Computed values

MgTa2O6 (space group Pbcn), interstitial He by r2SCAN => ΔM<sub>tot</sub> of the cell on adding one He atom 0.00 Bohr magnetons
cubic Zr<sub>6</sub>Ni<sub>7</sub>Ga<sub>16</sub> (space group Fm-3m, #225), He interstitial by r2SCAN => ΔM<sub>tot</sub> of the cell on adding one He atom 0.00 Bohr magnetons
cubic Sc<sub>6</sub>WN<sub>8</sub> (space group Fm-3m, #225), He interstitial by r2SCAN => ΔM<sub>tot</sub> of the cell on adding one He atom 0.00 Bohr magnetons
tetragonal TiPdPtAl<sub>7</sub> (space group I4mm, #107), He interstitial by r2SCAN => ΔM<sub>tot</sub> of the cell on adding one He atom 0.00 Bohr magnetons
trigonal RbZr<sub>2</sub>Ir<sub>3</sub>Pt<sub>2</sub>Al<sub>2</sub>As<sub>2</sub> (space group P-3m1, #164), He interstitial by r2SCAN => ΔM<sub>tot</sub> of the cell on adding one He atom 0.00 Bohr magnetons
tetragonal Y<sub>3</sub>Pd<sub>8</sub>Si<sub>8</sub> (space group P4/mmm, #123), He interstitial by r2SCAN => ΔM<sub>tot</sub> of the cell on adding one He atom 0.00 Bohr magnetons
tetragonal LaNi<sub>2</sub>Si<sub>2</sub> (space group I4/mmm, #139), He interstitial by r2SCAN => ΔM<sub>tot</sub> of the cell on adding one He atom 0.00 Bohr magnetons
hexagonal LuNb<sub>3</sub>O<sub>6</sub> (space group P6<sub>3</sub>/mcm, #193), He interstitial by r2SCAN => ΔM<sub>tot</sub> of the cell on adding one He atom 0.00 Bohr magnetons
cubic CaPd<sub>3</sub>O<sub>4</sub> (space group Pm-3n, #223), He interstitial by r2SCAN => ΔM<sub>tot</sub> of the cell on adding one He atom 0.00 Bohr magnetons
KHf4Nb2N9 (space group C2/m), interstitial He by revTPSS => ΔM<sub>tot</sub> of the cell on adding one He atom 0.00 Bohr magnetons
orthorhombic sodium metasilicate (space group Cmc2<sub>1</sub>, #36), He interstitial by r2SCAN => ΔM<sub>tot</sub> of the cell on adding one He atom 0.00 Bohr magnetons
orthorhombic CaTi<sub>2</sub>Ta<sub>4</sub>N<sub>10</sub> (space group Amm2, #38), He interstitial by r2SCAN => ΔM<sub>tot</sub> of the cell on adding one He atom 0.00 Bohr magnetons
KNaLa2V2O8 (space group P4mm), interstitial He by SCAN => ΔM<sub>tot</sub> of the cell on adding one He atom 0.00 Bohr magnetons
trigonal Rh<sub>3</sub>GaSb (space group P3m1, #156), He interstitial by r2SCAN => ΔM<sub>tot</sub> of the cell on adding one He atom 0.00 Bohr magnetons
Th3Pt4 (space group R-3), interstitial He by r2SCAN => ΔM<sub>tot</sub> of the cell on adding one He atom 0.00 Bohr magnetons
Sc2HfN (space group R-3m), interstitial He by r2SCAN => ΔM<sub>tot</sub> of the cell on adding one He atom 1.17 Bohr magnetons
YScCu4 (space group F-43m), interstitial He by r2SCAN => ΔM<sub>tot</sub> of the cell on adding one He atom 0.00 Bohr magnetons
Sc6Hf2WC8 (space group P-31m), interstitial He by r2SCAN => ΔM<sub>tot</sub> of the cell on adding one He atom 0.00 Bohr magnetons
cubic Zr<sub>4</sub>Ru<sub>2</sub>N (space group Fd-3m, #227), He interstitial by r2SCAN => ΔM<sub>tot</sub> of the cell on adding one He atom 0.00 Bohr magnetons
cubic Mg<sub>4</sub>Rh<sub>6</sub>PtAs<sub>6</sub> (space group Im-3m, #229), He interstitial by r2SCAN => ΔM<sub>tot</sub> of the cell on adding one He atom 0.00 Bohr magnetons
tetragonal TiRhPtAl<sub>7</sub> (space group I4mm, #107), He interstitial by r2SCAN => ΔM<sub>tot</sub> of the cell on adding one He atom 0.00 Bohr magnetons
triclinic Zr<sub>4</sub>Ta<sub>4</sub>N<sub>11</sub> (space group P-1, #2), He interstitial by r2SCAN => ΔM<sub>tot</sub> of the cell on adding one He atom 0.00 Bohr magnetons
Mg4Ir6PtAs6 (space group Im-3m), interstitial He by r2SCAN => ΔM<sub>tot</sub> of the cell on adding one He atom 0.00 Bohr magnetons
hexagonal YPd<sub>2</sub>Al<sub>3</sub> (space group P6/mmm, #191), He interstitial by r2SCAN => ΔM<sub>tot</sub> of the cell on adding one He atom 0.00 Bohr magnetons
monoclinic SrHf<sub>8</sub>C<sub>2</sub>N<sub>8</sub> (space group P2/m, #10), He interstitial by r2SCAN => ΔM<sub>tot</sub> of the cell on adding one He atom 0.00 Bohr magnetons
Sc6Zr2Ta2C9 (space group P-1), interstitial He by r2SCAN => ΔM<sub>tot</sub> of the cell on adding one He atom -0.84 Bohr magnetons
trigonal Pd<sub>5</sub>ZnAl<sub>5</sub> (space group P3m1, #156), He interstitial by r2SCAN => ΔM<sub>tot</sub> of the cell on adding one He atom 0.00 Bohr magnetons
Rh4GeAs3 (space group Pm), interstitial He by r2SCAN => ΔM<sub>tot</sub> of the cell on adding one He atom 0.00 Bohr magnetons
monoclinic SrVSi<sub>2</sub>O<sub>6</sub> (space group C2/c, #15), He interstitial by r2SCAN => ΔM<sub>tot</sub> of the cell on adding one He atom 0.00 Bohr magnetons
rhombohedral SrNi<sub>7</sub>Al<sub>8</sub> (space group R-3m, #166), He interstitial by r2SCAN => ΔM<sub>tot</sub> of the cell on adding one He atom 0.00 Bohr magnetons
monoclinic SrTi<sub>2</sub>Ta<sub>4</sub>N<sub>10</sub> (space group Cm, #8), He interstitial by r2SCAN => ΔM<sub>tot</sub> of the cell on adding one He atom 0.00 Bohr magnetons
tetragonal YZrP<sub>2</sub> (space group P4/mmm, #123), He interstitial by r2SCAN => ΔM<sub>tot</sub> of the cell on adding one He atom 0.00 Bohr magnetons